First-principles data

Within rMS-RPBEl, a neutral cobalt monovacancy in tetragonal Ti-Co-Al compound TiCoAl [I4mm] (27-atom host supercell, chemical potentials taken from the elemental phases) (remark: doubtful: it includes the strain energy of another functional's geometry) is found to have a ΔEf of 1.38 eV. trigonal BaMgBiH (barium magnesium bismuth hydride) [P3m1] was studied in DFT (PBEsol), where its mean atomic volume equals 25.6 Å^3/atom. Within DFT (r2SCAN), a gold atom occupying a platinum lattice site in rhombohedral Pt₂PdSi₄ (platinum palladium silicide) [R3̄m] (site fraction 1/8) is found to have a cell parameter a of 3.871 Å, a c-axis lattice parameter of 25.96 Å, a mean dopant-site bond length (CN = 8) of 2.572 Å and a lattice volume change on a per-atom basis of 0.806 %. Within MACE-MPA-0 (machine-learned potential), orthorhombic ZrCuSi (zirconium copper silicide) [Pnma] is found to have a mean atomic volume of 15.5 Å^3/atom. rhombohedral Mg-La-Pd compound MgLaPd₂ [R3̄m] was studied in DFT (r2SCAN), where its cell parameter a equals 4.535 Å, its c-axis lattice parameter equals 14.67 Å, its calculated density equals 7.168 g/cm3, its average distance from each atom to its closest neighbor equals 2.802 Å and its minimum interatomic distance equals 2.700 Å. A (110)-oriented film of V-Pt-Zn compound VPt₃Zn₂ (~8 Å slab cut parallel to {110} of the tetragonal parent structure, with Au occupying the outermost Pt sites) was studied in DFT (PBEsol), where its density of states within about 0.2 eV of the Fermi energy equals 0.669 states/eV per atom, its spin polarization near EF equals 6.68 % and its highest spin moment of any atom equals 1.422 μ_B. Within SOGGA, the (110) facet of tetragonal TaRu₅Si₄ (tantalum ruthenium silicide) [P4/mmm] (film thickness 6.2 Å) (remark: doubtful: it includes the strain energy of another functional's geometry) is found to have a surface formation energy of 2.49 J/m2. Within hybrid DFT (HSE06), the (110) facet of tetragonal Y-Sc-Ir compound YSc₂Ir₃ [P4/mmm] (film thickness 6.8 Å) is found to have a computed energy gap of 0.00 eV. The (112̄0) facet of hexagonal Nb₄B₂SnS [P6̄m2] (film thickness 4.9 Å) was studied in r²SCAN+SOC, where its density of states within about 0.2 eV of the Fermi energy equals 0.445 states/eV per atom. A carbon atom occupying an oxygen lattice site (2-fold site) in trigonal Ba₅V₅O₁₄ (barium vanadium oxide) [P3̄m1] (site fraction 1/14) was studied in DFT (PBEsol) (remark: doubtful), where its energy of substitution equals 6.13 eV. Within hybrid DFT (HSE06), the (10-10) surface of Fe2Co2PtNi [P-3m1] (7.0 Å film) (remark: doubtful: the cells may differ in a second way, such as a distortion that only some of them made, so their differences needn't come from the stated change) is found to have a work function of 4.62 eV. The (100) surface of In2AlN3 [I-4m2] (6.7 Å film) was studied in DFT (LDA) (remark: doubtful: it includes the strain energy of another functional's geometry), where its surface formation energy equals 1.89 J/m2. An indium atom occupying a vanadium lattice site in monoclinic scandium orthovanadate [C2/c] (site fraction 1/4) was studied in hybrid DFT (HSE06) (remark: doubtful: two programs disagree under PBEsol), where its energy of substitution equals 7.54 eV. Within hybrid DFT (HSE06), a neutral uranium-on-barium antisite defect in cubic double perovskite Ba₂UZnO₆ (periodic cell with 40 atoms) (remark: doubtful) is found to have a computed widest band gap in the vicinity of the Fermi level of 1.871 eV. Within MACE-MPA-0 (machine-learned potential), a zinc atom occupying a gallium lattice site (site 2 of 2) in monoclinic CaGa₄O₇ (calcium gallium oxide) [C2/c] (site fraction 1/8) is found to have an energy of substitution of 2.42 eV. trigonal CaYCu₂Ge₂ (calcium yttrium copper germanide) [P3̄m1] was studied in hybrid DFT (HSE06), where its density of states within about 0.4 eV of the Fermi energy equals 0.359 states/eV per atom. Within hybrid DFT (HSE06), rhombohedral NaAg₂InCl₆ (sodium silver indium chloride) [R3] is found to have a computed widest band gap in the vicinity of the Fermi level of 3.514 eV and a computed electronic gap between occupied and empty levels of 3.514 eV. monoclinic K₆H₄ClF [C2/m] was studied in SevenNet-0 (machine-learned potential), where its transverse wave speed cT in a polycrystalline solid equals 2.413 km s⁻¹ and its Debye temperature ΘD from the average sound velocity equals 275.2 K. A freestanding sheet of rhombohedral Zr₃VSe₈ (zirconium vanadium selenide) [R3̄m] (1L) was studied in vdW-DF, where its density of states within about 0.2 eV of the Fermi energy equals 0.470 states/eV per atom, its spin polarization near EF equals 86.08 % and its highest spin moment of any atom equals 1.484 μ_B. Within PET-MAD-S 1.6 (machine-learned potential), a neutral vanadium monovacancy (site 1 of 2) in trigonal TiV₂MoN₄ (titanium vanadium molybdenum nitride) [P3m1] (32-atom host supercell, chemical potentials taken from the elemental phases) is found to have a ΔEf of 3.93 eV. The (112̄0) facet of trigonal BaRhO₆I [P312] (film thickness 7.9 Å) was studied in SevenNet-l3i5 (machine-learned potential), where its surface formation energy equals 0.61 J/m2. Within MS1, the (112̄0) facet of hexagonal Nb₄AlSiC₂ [P6̄m2] (film thickness 7.8 Å) is found to have a work function of 3.68 eV. Within MACE-MPA-0 (machine-learned potential), triclinic Zn₄Al₃InN₄O₄ [P1] is found to have a formation energy of -1.34 eV per atom. Within hybrid DFT (HSE06), an oxygen atom occupying a sulfur lattice site (site 2 of 3) in triclinic Cu₂ZnSnS₃Se [P1] (site fraction 1/12) is found to have a computed widest band gap in the vicinity of the Fermi level of 0.982 eV and a computed electronic gap between occupied and empty levels of 0.982 eV. Within PBEsol+DMFT, a neutral iron monovacancy (next to 8 Fe) in trigonal Fe-Al compound Fe₇Al₂ [P3̄m1] (periodic cell with 36 atoms) is found to have a maximum dynamically screened moment of a d shell in the paramagnetic state of 2.222 μ_B and a highest instantaneous on-site magnetic moment of the d electrons of 2.546 μ_B. Within hybrid DFT (HSE06), the (11-20) surface of TiCoSi4 [R-3m] (9.0 Å film) is found to have a work function of 4.52 eV. Within hybrid DFT (HSE06), the (110) facet of tetragonal Ir-Cu compound Ir₈Cu [I4/mmm] (film thickness 22.9 Å) is found to have a work function of 5.72 eV. Within DFT (r2SCAN), Ca substituting for K in a sheet of KOsOCl4 (1 in 4) is found to have a cell parameter a of 3.685 Å, a b-axis length of 7.040 Å, a thickness d from the bottommost to the topmost atom of 3.387 Å, a mean dopant-site bond length (CN = 8) of 2.956 Å and a per-atom area change ΔA/A0 of -3.459 %. trigonal Na₃HF₂ [P3̄m1] was studied in SevenNet-l3i5 (machine-learned potential), where its mean atomic volume equals 13.2 Å^3/atom. orthorhombic CrPdAs (chromium palladium arsenide) [Pnma] was studied in DFT (r2SCAN), where its density of states within about 0.4 eV of the Fermi energy equals 0.307 states/eV per atom, its spin polarization near EF equals 34.22 % and its highest spin moment of any atom equals 3.423 μ_B. Within r²SCAN+rVV10, a neutral lead monovacancy (next to 1 S, 2 Se and 2 Te) in monoclinic Pb₆S₄SeTe [Cm] (periodic cell with 36 atoms) is found to have an average outward displacement of the defect's nearest neighbors of -0.232 Å and a displacement d_max of the most displaced host atom of 0.828 Å. Within hybrid DFT (HSE06), a gallium atom occupying an aluminum lattice site in rhombohedral InAlTe₃ (indium aluminum telluride) [R3m] (site fraction 1/7) (remark: doubtful: it includes the strain energy of another functional's geometry) is found to have an energy of substitution of -0.61 eV.